Simulation summary

Ir(111) (clean surface), reacted COS (split into CO (on Ir) and S (on Ir)), coverage 0.98 per nm²
functional: r2SCAN on r2SCAN+rVV10 geometries
remark: other products may be lower
work function with the adsorbate: 5.56 eV

unpassivated Co(0001) surface, reaction aniline → NHPh* + H* (dissociative adsorption), 0.84 nm² cell
functional: transition-state theory on r2SCAN+rVV10
remark: this method missed its lab check on barriers
log10 of the rate constant of crossing the barrier in s⁻¹ (from the adsorbed state, 100 °C): 3.5
log10 of the rate constant of crossing the barrier in s⁻¹ (from the adsorbed state, 200 °C): 5.5
log10 of the rate constant of crossing the barrier in s⁻¹ (from the adsorbed state, 300 °C): 6.9
log10 of the rate constant of crossing the barrier in s⁻¹ (from the adsorbed state, 400 °C): 7.8

triclinic ordered Hf0.5Zr0.5O2 [P-1, triclinic], interstitial H atom (H_i), an ordered alloy
functional: HSE06 hybrid DFT
remark: a lower state may be missing; the host's gap may be too narrow
transition level above valence band (+1/-1): 4.06 eV
transition level below conduction band (+1/-1): 1.39 eV

octafluorocyclobutane adsorbed on dried amorphous SiO2, with strained, exposed Si and 1.4 free OH per nm², coverage 0.69 per nm², intact
functional: rev-vdW-DF2//r2SCAN+rVV10
remark: the same calculation in r2SCAN+rVV10 missed its lab check; one small patch, and a learned potential made the glass; the surface is metastable, as it has a lower form
adsorption energy (negative if bound): -0.34 eV

cubic perovskite strontium titanate, interstitial Cu atom (Cu_i)
functional: HSE06 hybrid DFT
distance from the Cu atom to its nearest neighbour, O (charge +3): 1.80 Å
distance from the Cu atom to its nearest neighbour, O (charge +2): 1.90 Å
distance from the Cu atom to its nearest neighbour, O (charge +1): 1.91 Å

gaseous SO2F, name: fluorodioxosulfur
functional: ωB97X-D3(BJ)
harmonic wavenumber (mode 1 of 6 in ascending order): 413 cm-1
harmonic wavenumber (mode 2 of 6 in ascending order): 437 cm-1
harmonic wavenumber (mode 3 of 6 in ascending order): 541 cm-1
harmonic wavenumber (mode 4 of 6 in ascending order): 791 cm-1
harmonic wavenumber (mode 5 of 6 in ascending order): 1168 cm-1
harmonic wavenumber (mode 6 of 6 in ascending order): 1365 cm-1

Ru/o-Hf0.5Zr0.5O2/Ru stack in short circuit ((111)-oriented Pca2_1 film, (0001)-oriented metal), 6 cation planes thick, ordered alloy, hcp Ru strained to fit the film, abrupt single-domain model, polarization counted from cubic fluorite, with 1 O removed for each outermost cation at its top interface, polarized toward the top interface
functional: PBEsol on r2SCAN+rVV10 geometries
remark: the same calculation in HSE06 missed its lab check
electron barrier (interface that the polarization points away from): 1.46 eV
electron barrier (interface that the polarization points toward): 1.22 eV
hole barrier (interface that the polarization points away from): 2.55 eV
hole barrier (interface that the polarization points toward): 2.78 eV

amorphous InGaZnO4 of low density (4.75 g/cm³), O atom (bonded to 2 Ga and 1 Zn at 1.86 to 1.95 Å), defect-free, quenched sample 6
functional: r2SCAN with semicore states
remark: such values missed their lab check; a learned potential made the glass
quadrupole coupling C_Q of ¹⁷O: 5.76 MHz